Computed values

gas-phase dissociation Ni(CO)3(py) → Ni(CO)2(py) + CO, py: pyridine; B2GP-PLYP-D3(BJ)//ωB97X-D3(BJ) (remark: not checked against measurements); BDE at 0 K 1.54 eV
gas-phase dissociation CoEt(CO)3 → Co(CO)3 + C2H5; B2GP-PLYP-D3(BJ)//ωB97X-D3(BJ) (remark: not checked against measurements; the double hybrid and the other functionals disagree; spin-contaminated); BDE at 0 K 3.49 eV
the gas-phase dissociation RuO3F → RuO3 + F; PBE0-D3(BJ)//ωB97X-D3(BJ) (remark: not checked against measurements); BDE at 0 K 3.09 eV
the gas-phase dissociation SeHPh → SePh + H; CCSD(T)//ωB97X-D3(BJ) (remark: not checked against measurements); BDE at 0 K 3.07 eV
InOCl → InCl + O (gas phase); r2SCAN-D4//ωB97X-D3(BJ) (remark: not checked against measurements); BDE at 0 K 2.37 eV
SiHF → SiH + F (gas phase); B2GP-PLYP-D3(BJ)//ωB97X-D3(BJ) (remark: not checked against measurements); BDE at 0 K 6.10 eV
HfCl3(NH3) → HfCl2(NH3) + Cl (gas phase); PBE0-D3(BJ)//ωB97X-D3(BJ) (remark: not checked against measurements); BDE at 0 K 5.37 eV
Bi(SH) → Bi + SH (gas phase); PBE0-D3(BJ)//ωB97X-D3(BJ) (remark: not checked against measurements); BDE at 0 K 2.35 eV